Calculated properties

crystal; space group; system; theory; remark; result; experiment
SrGe2Sb2; C2/m, no. 12; -; DFT (PBEsol); -; compression modulus 47 GPa; -
PbZnTe2; -; neutral Pb vacancy in a sheet, 36-atom cell; r2SCAN+rVV10; -; "cell spin magnetic moment 1.993 μB; maximum spin magnetic moment on a single atom 0.369 μB"; -
B5P2AsSb2(100); C2, no. 5; 11.5 Å thick layer; SG4; -; IP 4.73 eV; -
CdSbI; P21/m, no. 11; free-standing 2D crystal, thickness 1 layer; HISS+SOC; -; electron affinity χ 4.58 eV; -
IrCuS3; C2/m, no. 12; -; SevenNet-l3i5 (machine-learned potential); -; "Hill shear modulus 24.52 GPa; isotropic Young's modulus in the Voigt–Reuss–Hill (VRH) scheme 68.93 GPa; highest phonon frequency at q = 0 for the cell used in the calculation 434.7 cm^-1; Poisson's ratio νH in the Hill approximation 0.405; polycrystalline longitudinal sound velocity 4.704 km s⁻¹; transverse elastic wave velocity in the polycrystal 1.876 km s⁻¹"; -
ordered InAl0.5Ga0.5Se3; P1, no. 1; -; DFT (LDA); -; directionally averaged hole effective mass (harmonic mean) 0.329 m₀; -
LiYbO2; -; (001) film, about 7 Å thick, with Y for the outermost Yb; hybrid DFT (HSE06); -; calculated band gap 0.00 eV; -
ordered Mg0.4Cd0.6S0.8Te0.2; R3m, no. 160; neutral Mg monovacancy (V_{Mg}) (next to 1 S and 3 Te), 40 atoms per supercell; DFT (r2SCAN); doubtful; "cell spin magnetic moment 0.222 μB; maximum spin magnetic moment on a single atom 0.055 μB"; -
Ba3Hf2InO9; P-3m1, no. 164; Sr substituting for Ba (Sr_{Ba}) (site 1 of 2), substituted fraction x = 1/6; SCAN+rVV10; -; average DOS within approximately ±0.4 eV of the Fermi level 0.715 states/eV per atom; -
Cs2Li2SiO4; P-1, no. 2; -; SevenNet-0+D3(BJ) (machine-learned potential); -; ΔEf -2.30 eV atom⁻¹; -
ordered In0.125Al0.875N; Pm, no. 6; C substituting for N (C_{N}) (site 2 of 8), substituted fraction x = 1/16; MACE-MPA-0 (machine-learned potential); -; substitution energy 3.26 eV; -
Eu; P63/mmc; -; DFT (r2SCAN); -; "average DOS within approximately ±0.2 eV of the Fermi level 1.794 states/eV per atom; average vF 2.681 10⁵ m/s; electron spin polarization in an energy window around EF 37.97 %; maximum spin magnetic moment on a single atom 6.796 μB"; Eu (Im-3m): ordered moment 5.9 μB (for Eu, average atomic moment, neutron diffraction)